trigonal NaSrCu2Sb2 in P-3m1, no. 164
functional: r2SCAN+rVV10
shear modulus: 25 GPa
E: 63 GPa

Be2SnAs6 in C2/m
functional: r2SCAN
shear modulus: 31 GPa
E: 75 GPa